First-principles data

The recoil ejection of SiH2F from the surface of hydrogen-terminated silicon (111) surface (one H per topmost atom) after uptake of 3.5 HF per square nanometer (one run with SiH2F recoiling as a unit at an initial 4.737 eV along the outward normal, bound to the surface by 1 Si–Si bond, its Si starting 0.64 Å below the uppermost atom, 1.15 nm² supercell at 0 K) was studied in r2SCAN molecular dynamics, where its outward normal displacement Δz of SiH2F at 13.3 fs equals 0.550 Å, its outward normal displacement Δz of SiH2F at 26.8 fs equals 1.05 Å, its outward normal displacement Δz of SiH2F at 41.8 fs equals 1.52 Å, its outward normal displacement Δz of SiH2F at 61.3 fs equals 2.00 Å, its outward normal displacement Δz of SiH2F at 91.3 fs equals 2.51 Å and its outward normal displacement Δz of SiH2F at 139.3 fs equals 3.01 Å.